Calculated properties

triclinic La<sub>3</sub>Pt<sub>3</sub>Ge in P-1, No. 2 / MACE-MPA-0 (machine-learned potential) / formation enthalpy -1.1 eV/atom